DFT-r2SCAN gives Be$_{2}$GeSiAs$_{4}$ (space group Ama2, no. 40) a volume of 19 Å³ per atom.